Calculated properties

compound & symmetry & functional & remark & K$_{0}$ [GPa] \\
\hline
Sn4Pb2S3Te3 & P2/m & SevenNet-l3i5 (machine-learned potential) & - & 36 \\
HfZnGa$_{2}$ & P4/mmm & MACE-MPA-0 (machine-learned potential) & - & 129 \\
Y$_{2}$SiSe & R-3m & DFT-PBEsol & - & 73 \\
Li$_{2}$SnF$_{6}$ & P-31m & SevenNet-0 (machine-learned potential) & - & 56 \\
BiMoN$_{3}$ & Ama2 & PET-OMAD-S (machine-learned potential) & - & 94 \\
Nb$_{5}$CuAl$_{4}$ & P4/mmm & SevenNet-l3i5 (machine-learned potential) & - & 154 \\
Cu$_{2}$Ga$_{2}$SeTe$_{3}$ & Amm2 & PET-MAD-S 1.6 (machine-learned potential) & - & 53 \\
CoNiCu$_{3}$ & Imm2 & EAM (force field) & - & 132 \\
Hf$_{2}$FeIn & P4/mmm & SG4 & - & 128 \\
UPdAs$_{2}$ & P4/nmm & DFT-r2SCAN & doubtful & 108 \\
Sr$_{2}$SiO$_{4}$ & I4/mmm & MACE-MPA-0 (machine-learned potential) & - & 129 \\
C10H8BI2N2 & P-1 & BEEF-vdW & - & 7 \\
MnFe$_{2}$Al & F-43m & DFT-r2SCAN & not the ground state & 153 \\
K$_{2}$ZrTaO$_{6}$ & Fm-3m & DFT (LDA) & - & 180 \\
Fe$_{7}$Ni$_{5}$ & Pmm2 & EAM (force field) & - & 139 \\
Ir$_{4}$AgGa$_{3}$ & P4/mmm & PET-MAD-S 1.6 (machine-learned potential) & - & 207 \\